r2SCAN run on monoclinic HfO2 (space group P2_1/c), defect pair of In on the Hf site and the Li interstitial, charge 0 finished: Bader partial charge q on one oxygen atom lying 3.2 Å from the defect center = -1.34 e, mean QTAIM charge q(Hf) of 2 atoms 3.4 Å from the centre of the defect = 2.64 e, Bader partial charge q on one oxygen atom lying 3.6 Å from the defect center = -1.36 e, Bader partial charge q on one hafnium atom lying 3.7 Å from the defect center = 2.62 e, Bader partial charge q on one oxygen atom lying 5.4 Å from the defect center = -1.35 e, Bader partial charge q on one oxygen atom lying 5.7 Å from the defect center = -1.35 e
PBEsol run on Si(001)-2×1 with adsorbed H on all spectator sites, band of the umbrella of GeH3 bonded to Ge (one mode per cell) at the reacting site after the step Ge2H6(g) → Ge2H5* + H* (at the two atoms of one dimer (bare Ge and bare Ge)), 2.4 nm² cell (remark: the product may have lower forms) finished: wave number (harmonic) = 746 cm⁻¹
PBEsol run on bare Mo(110), band of the C-H stretch of CH bonded to two C and Mo (one mode per cell) at the reacting site before the step C5H5* + H* → CpH (earlier: CpH dissociates at a bond to H), 1.1 nm² cell finished: mean length of the bonds involved in the stretch = 1.091 Å
r²SCAN+rVV10//rev-vdW-DF2 run on reaction Al(CH3CH(CH2)CH3)(Cp)* → Al(CH3CH(CH2)CH3)* + (Cp)* on Al/Cu-terminated η2-CuAl(001) (axes b < c < a) (remark: the same calculation in rev-vdW-DF2 missed its lab check) finished: intrinsic activation energy of the surface step, from the adsorbed reactant = 0.25 eV
rev-vdW-DF2 run on bare NiAl(110), ordered monolayer of the amine C6H7N (R-NH2 → RNH2*, R = phenyl), 3.46 molecules per nm², 2 per cell (remark: this kind of calculation missed its lab check; such tilts were far too large) finished: average chain tilt angle with respect to the surface normal = 45.5 °
HSE06-D3(BJ)//r²SCAN+rVV10 run on otherwise clean Ge(001)-2×1, strained by −3.0% in its plane, reaction GeH3* → GeH2* + H* (decomposition of an adsorbed fragment; the group's H moves to a surface Ge atom that is two bonds from its site, and its Ge atom bonds to a surface Ge atom that is two bonds from its site) at the two atoms of one dimer (Ge-GeH3 and Ge-H), 2.41 nm² cell (remark: not checked against measurements; a state with two lone dangling bonds may have a lower, spin-polarized form) finished: net energy change on reaction, ΔE = 0.01 eV
PBEsol on HSE06 geometries run on hexagonal BN, defect pair of Si on the B site and the B vacancy, at the measured lattice, charge -3, spin 1/2, about C1 symmetry, nucleus: N with 2 B at 1.41 to 1.45 Å and 1 Si at 1.71 Å, 1.71 Å from the atom with the most spin (remark: the sign means little, as η is near 1) finished: ¹⁴N nuclear quadrupole coupling constant = -0.47 MHz
LAK on r²SCAN geometries run on amorphous Ga-Zn oxide (Ga:Zn = 5:1), O atom (bonded to 2 Ga and 1 Zn; 3.24 Å from the defect) at interstitial H (charge -1; as H on metal; nearest metals Ga at 1.5 Å, Ga at 2.5 Å, Ga at 2.8 Å, Ga at 2.9 Å and Ga at 2.9 Å) (remark: such values missed their lab check; a learned potential made the glass; usually not the lowest form at this charge; includes a lasting rearrangement of the glass) finished: ¹⁷O quadrupole coupling constant (C_Q) = 3.57 MHz
RPBE//rev-vdW-DF2 run on surface step Ir(acac)3* → Ir(CH3C(O)CC(CH3)O)(acac)2* + H* on a slab of Ir(211) carrying 4.4 preadsorbed Al atoms per nm², 1.82 nm² cell, acac: acetylacetonate (remark: the clean surface was searched harder than the layer) finished: change in transition-state energy from the clean surface, with both energies relative to the gas = -0.40 eV
ωB97M-V//ωB97X-D3(BJ) run on the gas-phase dissociative ionization e⁻ + Ni(OH)(hfac) → Ni(hfac) + OH⁺ + 2 e⁻, hfac: hexafluoroacetylacetonato (remark: not checked against measurements) finished: thermodynamic threshold energy at 0 K = 16.34 eV
r²SCAN-D4/SMD//B3LYP-D4 run on the aqueous oxidation of the Ge-H bond of GeH2(GeH3)-H (a cluster model of germanium) by peracetic acid with HF, 3 further explicit waters, etchant at 1 mol/L, its parts already together, one-step oxidation (remark: this method missed its lab check) finished: Gibbs energy change ΔG for forming the prereaction complex from the separated reactants at 25 °C = 25.8 kJ/mol, Gibbs free energy of activation relative to the separated reactants at 25 °C (Ge–O and H–O forming, Ge–H and O–O breaking, 2 H transferred) = 69.5 kJ/mol, product-complex free energy at 25 °C, referenced to the free reactants = -345.8 kJ/mol
RPBE//rev-vdW-DF2 run on conversion of adsorbed RhHF5 and adsorbed hydrogen into adsorbed RhF5 and adsorbed H2 on Rh(111) (remark: the path's real top is probably higher; probably too high; only an estimate, as no saddle converged) finished: reaction barrier referenced to the separately adsorbed reactants = 0.17 eV
HSE06 run on HfSiO4 (space group I4_1/amd), defect pair of Al on the Si site and Y on the Hf site, charge -1, spin 1/2, about Cs symmetry, nucleus: O with 1 Al at 1.79 Å, 1 Hf at 2.26 Å and 1 Y at 2.28 Å, with the most spin finished: ¹⁷O principal hyperfine coupling constant (smallest in magnitude) = 82.1 MHz, intermediate-magnitude principal value of the ¹⁷O hyperfine tensor = 84.7 MHz, ¹⁷O A-tensor eigenvalue of largest magnitude = -298 MHz, core-polarization contribution to the ¹⁷O isotropic hyperfine coupling constant = 106 MHz
binary-encounter-Bethe (BEB) theory on Hartree-Fock orbitals with an ωB97M-V threshold run on gaseous MnO, name: manganese monoxide (remark: not checked against measurements; its ionization threshold is unsure) finished: total electron-impact ionization cross section at 70 eV = 5.14 Å², total electron-impact ionization cross section at 100 eV = 5.12 Å²
transition-state theory on rev-vdW-DF2//r²SCAN+rVV10 run on clean TiN(100), reaction Zr(NMe2)4 → Zr(NMe2)3* + NMe2* (dissociative adsorption), 1.16 nm² cell (remark: r2SCAN+rVV10 missed its lab check on barriers; crowded by its periodic images; its electronic state is in doubt) finished: log10[k(100 °C)/s⁻¹], starting from the adsorbed state = -1.8, log10[k(200 °C)/s⁻¹], starting from the adsorbed state = 1.3, log10[k(300 °C)/s⁻¹], starting from the adsorbed state = 3.3, log10[k(400 °C)/s⁻¹], starting from the adsorbed state = 4.7
ωB97M-V//ωB97X-D3(BJ) run on the reactant complex of the gas-phase reaction Ta(N(CH3)2)5 + SiH3OH → Ta(N(CH3)2)4(OSiH3) + HN(CH3)2, singlet; second reactant: a molecular model of a lone silanol, in its smallest model; surface modeled: silica (remark: not checked against measurements) finished: enthalpy relative to the separated reactants at 298 K = -29.8 kJ/mol
PBEsol on r²SCAN geometries run on Zn on Ni's site in amorphous Ni50Ta50, mean over sites (remark: the same calculation in r2SCAN missed its lab check; a learned potential made the glass; only 2 sites gave a value; sites were chosen for an easy hop of the host's atom) finished: vacancy-mechanism activation energy referenced to Ni self-diffusion, ΔE_m − E_b with E_b positive for attraction = 0.01 eV
r²SCAN+rVV10 run on Nb monomer on bare InP(110) (remark: this method missed its lab check on metal adatoms; one such structure, met by chance) finished: adsorption energy vs. the gas-phase atom in the incorporated or restructured geometry = -4.988 eV
r²SCAN ΔSCF on r²SCAN+rVV10 geometries run on α-cristobalite SiO2(101) with 4.9 single silanols per nm², surface O atom (bonded to H and Si, and to Hf of the adsorbate; level with the adsorbate-free surface's top heavy atom) beside the adsorbed product of the step O-Hf(NEtMe)3* + H2S → O-Hf(NEtMe)2(SH)* + HNEtMe (earlier: Hf(NEtMe)4 binds at O-H and loses NEtMe as HNEtMe), coverage 0.61 per nm² (remark: its lab check passed, but had no case like this; the product may have lower forms) finished: E_B(O 1s) (adsorbate-free surface E_vac = 0, calibrated to one experimental line) = 538.93 eV, O 1s chemical shift referenced to the substrate's own O 1s line = 0.96 eV, initial-state part of BE(O 1s) − BE(substrate O 1s) = 0.87 eV, O 1s final-state shift vs. the substrate line = 0.09 eV
r²SCAN on r²SCAN+rVV10 geometries run on unsupported 8-cation-layer Hf0.5Zr0.5O2 (011) slab cleaved from the centrosymmetric orthorhombic Pbcn phase, indexed on a 4.9 × 5.7 × 5.2 Å cell, Hf and Zr in alternate planes, with 3 H2O taken up on each face per 38 Å² cell (remark: the same calculation in r2SCAN+rVV10 missed its lab check) finished: specific surface energy (mean of both faces, relative to the crystal and free H2O at 0 K) = -0.2 J m⁻², ΔE_ads per H2O vs. the bare slab (exothermic if negative) = -1.505 eV
HSE06 run on a-HfO2/a-InGaZn4O7 stack, O atom (bonded to 2 Zn at 1.95 to 1.97 Å and 1 Hf at 2.06 Å; 3.1 Å from the defect's centre; 0.5 Å into the amorphous InGaZn4O7 from the interface) at an O vacancy (charge 0; 2.7 Å into the amorphous InGaZn4O7 from the interface) in a stack (remark: one small model of the interface) finished: q_IAO(O) in the ground state = -1.17 e
LAK on r²SCAN geometries run on melt-quenched amorphous InGaZnO4 (quench rate 3 K/ps), O atom (bonded to 2 In and 1 Zn; 3.33 Å from the defect) at an O vacancy (charge +2; the missing O was bonded to 2 In, 1 Ga and 1 Zn; nearest metals Zn at 2.3 Å, Ga at 2.3 Å, In at 2.4 Å, In at 2.4 Å and Zn at 3.7 Å) (remark: such values missed their lab check; a learned potential made the glass) finished: ¹⁷O quadrupole coupling constant (C_Q) = 3.48 MHz
r²SCAN with HSE06 band edges run on zinc blende Ge0.5Si0.5 (space group F-43m), vanadium on the Si site, with the pure elements as reservoirs (remark: not checked against measurements) finished: formation energy with the Fermi level at midgap = 1.76 eV, stable charge state q at midgap E_F = -1 e
PBEsol ΔSCF on r²SCAN+rVV10 geometries run on (0001) face of beta-Si3N4 bearing 6.0 NH2 and 6.0 NH species per square nanometre, Si atom (in Cl2H3N2Si; bonded to N and 2 Cl, and to N of the surface) of the adsorbed product of the step N-SiCl3* + N2H4 → N-SiCl2(NHNH2)* + HCl (earlier: SiCl4 binds at N-H and loses Cl as HCl), coverage 0.67 per nm² (remark: its lab check passed, but had no case like this; the product may have lower forms) finished: E_B(Si 2p3/2) (adsorbate-free surface E_vac = 0, calibrated to one experimental line) = 106.52 eV, Si 2p3/2 chemical shift referenced to the substrate's own Si 2p3/2 line = 1.97 eV
r2SCAN run on Zr solute at the (21-31) twin boundary in hexagonal close-packed Ru, substituting for Ru 1.6 Å from the boundary plane, one solute atom per 0.93 nm² (remark: this method missed its lab check) finished: segregation energy relative to a substitutional site in bulk Ru (negative = favorable segregation) = -1.23 eV
r2SCAN run on Si2N2O (space group Cmc2_1), sinoite structure, axes c < b < a, in shear on (001) along [010], other stresses relaxed finished: shear force per unit deformed area at 21% shear strain = 24.3 GPa, shear force per unit deformed area at 22.8% shear strain = 24.7 GPa, shear force per unit deformed area at 23.2% shear strain = 24.6 GPa, shear force per unit deformed area at 23.6% shear strain = 24.4 GPa, shear force per unit deformed area at 24.1% shear strain = 24.1 GPa, shear force per unit deformed area at 24.5% shear strain = 7.04 GPa
optB86b-vdW on r²SCAN geometries run on Mo3Si (space group Pm-3n), Ge on the Mo site (remark: not checked against measurements) finished: heat of solution of germanium (references: bulk Ge and bulk Mo) = 1.98 eV
r²SCAN-D4//ωB97X-D3(BJ) run on product-complex minimum on the gas-phase potential energy surface for the protolysis TaHF4 + H2 → TaH2F3 + HF, singlet (remark: not checked against measurements) finished: enthalpy relative to the separated reactants at 298 K = 155.9 kJ/mol
ωB97X-D3(BJ) run on gaseous GaH2(hmds)⁻, doublet, anion of: (bis(trimethylsilyl)amido)dihydridogallium finished: energy of zero-point vibrations = 6.583 eV
rev-vdW-DF2 run on the reaction Rh(CH2CHCH2)(CO)* → Rh(CH2CHCH2)* + CO* on Si-terminated MnP-type RhSi(011) (axes b < a < c) precovered with 6.3 Cl per nm², 1.58 nm² cell (remark: this method puts whole depositions too far uphill) finished: ΔE_rxn (species adsorbed separately) = -0.12 eV
HSE06 on r²SCAN geometries run on amorphous indium-gallium oxide (1:1 In:Ga), In atom (neighbours O at 2.05, 2.15 and 2.30 Å; nearest metal Ga at 3.18 Å; 3.12 Å from the defect) with the most spin in its sphere at an O vacancy holding one H (charge 0; as H on metal; the missing O was bonded to 3 In and 1 Ga; nearest metals Ga at 2.1 Å, In at 2.5 Å, In at 2.7 Å, In at 3.2 Å and In at 3.2 Å) (remark: not checked against measurements; a learned potential made the glass; this method's Ga and In couplings were 30 to 70% too small in two measured radicals; the isotropic part lacks core polarization; this form is never the stable one in HSE06) finished: ¹¹⁵In hyperfine tensor average (A_xx + A_yy + A_zz)/3 = 7150 MHz, weakest principal hyperfine coupling to the indium-115 nucleus = 7045 MHz, ¹¹⁵In HFCC (intermediate-magnitude principal component) = 7046 MHz, A_max(¹¹⁵In) (hyperfine principal value of largest magnitude) = 7358 MHz
r²SCAN-D4/SMD//B3LYP-D4 with no outer waters run on reaction [GeF(H2O)2]⁺ + F⁻ ⇌ [GeF2(H2O)] + H2O in aqueous solution (remark: the same calculation in ωB97M-V/SMD missed its lab check; the method's mean absolute error on like measurements is 10.1 log units) finished: binding constant expressed as log10 K at 25 °C = 25.6